Computed values

w-Zn₀.₆₇Mg₀.₃₃O with 8.33% Ga and 4.17% compensating vacancies on the cation sublattice, unstressed single-domain crystal, disorder represented by a single Zn₂₆Mg₁₆Ga₄O₄₈ quasirandom cell | r2SCAN+rVV10 | clamped-ion contribution to the piezoelectric constant e33 -0.39 C/m² | e33, ionic part 2.24 C/m² | clamped-ion elastic constant C33 288 GPa
Na/B co-substituted wurtzite ZnO with cation-site fractions of 8.33% Na and 8.33% B, unstressed single-domain crystal, disorder represented by a single Zn₄₀Na₄B₄O₄₈ quasirandom cell | r2SCAN+rVV10 | clamped-ion contribution to the piezoelectric constant e33 -0.56 C/m² | e33, ionic part 2.05 C/m² | clamped-ion elastic constant C33 314 GPa